We ran r²SCAN+rVV10 on a Se vacancy decorated with F near the amorphous Al₂O₃/monolayer WSe₂ interface (1.6 Å into the monolayer WSe2 from interface 1) (remark: one site in one model; includes a wider rearrangement of the stack; not checked against measurements) and found that its binding energy (positive if bound) relative to interstitial F 0.1 Å into the amorphous Al2O3 (Fermi level at the VBM of monolayer WSe2) is 1.16 eV and its binding energy (positive if bound) relative to interstitial F 0.1 Å into the amorphous Al2O3 (Fermi level at mid-gap of monolayer WSe2) is 0.92 eV.